Calculated properties

## Ag2In2GeS6 (Cc), anion: S
r2SCAN+rVV10 results
energy of hydrolysis to H2S: 0.05 eV per H₂O